DFT results

Formula  System  Theory  Calculated band gap [eV]
Ni2SiO4 spinel  treated as non-magnetic  rSCAN  0.00